Within r2SCAN+rVV10, RaPoO3 [P21/c] is found to have a volume per atom of 18 Å^3/atom.
hexagonal Li<sub>2</sub>ZnMo<sub>2</sub>N<sub>4</sub> [P6<sub>3</sub>mc] was studied in DFT-r2SCAN, where its heat of formation equals -0.6 eV per atom.
Within r2SCAN+rVV10, monoclinic Sn<sub>2</sub>P<sub>2</sub>Se<sub>6</sub> [Pc] is found to have a heat of formation of -0.3 eV per atom.
Within DFT-r2SCAN, trigonal ZrCu<sub>2</sub>P<sub>2</sub> [P-3m1] is found to have a density of 6.03 g/cm^3, a decomposition energy ΔE<sub>d</sub> (compound minus competing phases) of -78 meV atom⁻¹ and an electronic density of states at the Fermi level N(E<sub>F</sub>) of 0.11 per eV per atom.
monoclinic Zn<sub>2</sub>(NH<sub>2</sub>)Br<sub>3</sub> [Pc] was studied in r2SCAN, of the electrons alone, at long wavelengths, where its optical birefringence equals 0.023 and its refractive index equals 1.845.
Within DFT-r2SCAN, CaHF [F-43m] is found to have a density of 2.50 g/cm^3, a decomposition energy ΔE<sub>d</sub> (compound minus competing phases) of 24 meV atom⁻¹ and an energy of cohesion of 4.20 eV per atom.
monoclinic Ca<sub>3</sub>PdO<sub>4</sub> [C2/m] was studied in DFT-r2SCAN, where its volume per atom equals 13 Å^3/atom.
Within DFT-r2SCAN, tetragonal Na<sub>2</sub>Pt<sub>2</sub>B [P4/mbm] is found to have a heat of formation of -0.4 eV per atom.
Within PBEsol, Reuss's bound at 300 K, trigonal Li<sub>3</sub>DySb<sub>2</sub> [P-3m1] is found to have a PBEsol Reuss bulk modulus K<sub>R</sub> at 300 K of 44 GPa.
tetragonal double perovskite Sr<sub>2</sub>GaSbO<sub>6</sub> was studied in a calculation of effective masses (r2SCAN on HSE06's structure, without spin-orbit coupling), where its ⟨m<sub>h</sub>*⟩ (r²SCAN) equals 1.75 m0, its DOS effective mass of electrons m<sub>de</sub> equals 0.30 m0, its minimum directional electron effective mass equals 0.28 m0, its electron effective mass in the heaviest direction equals 0.32 m0, its energy separation to the next conduction band at the CBM equals 3.88 eV and its hole DOS mass equals 6.96 m0.
Within r2SCAN+rVV10, orthorhombic KPaO<sub>3</sub> [Pnma] is found to have a density of 6.50 g/cm^3, a decomposition energy ΔE<sub>d</sub> (compound minus competing phases) of -64 meV atom⁻¹ and an energy of cohesion of 6.66 eV per atom.
KF3 [I4/mcm] was studied in DFT-HSE06, where its calculated bandgap equals 4.8 eV.
PbHg2Se2Br2 [I212121] (temperature: 300) was studied in Boltzmann equation in PET-MAD, on a structure that the potential relaxed and DFT didn't, where its average phonon thermal conductivity at 300 K from Boltzmann transport with an ML potential equals 0.30 W/mK, its MLIP-BTE lattice thermal conductivity κ<sub>L</sub> in the best-conducting direction at 300 K equals 0.39 W/mK, its lowest principal lattice thermal conductivity (LTC) at 300 K from a phonon BTE calculation with a machine learning potential (MLP) equals 0.25 W/mK, its ratio of maximum to minimum directional lattice thermal conductivity at 300 K from the Boltzmann transport equation with a machine learning interatomic potential equals 1.57, its mean phonon thermal conductivity κ<sub>ph</sub> at 300 K for isotopically pure material (Boltzmann transport, machine-learned force field) equals 0.31 W/mK and its mean frequency-normalised phonon linewidth at 300 K from MLIP-based Boltzmann transport equals 5.7 %.
tetragonal Be<sub>4</sub>BC [P4/mmm] was studied in DFT-r2SCAN, where its heat of formation equals -0.1 eV per atom.
Within DFT-r2SCAN, trigonal Rb<sub>2</sub>TlI<sub>3</sub> [P-3m1] is found to have a r2SCAN electronic dielectric constant of 3.24.
monoclinic HBO<sub>2</sub> [Cc] (gap: G0W0) was studied in the Bethe-Salpeter equation (on r2SCAN's bands, from G0W0's gap), where its calculated E<sub>opt</sub> (lowest bright exciton, QP gap from G0W0) equals 10.04 eV.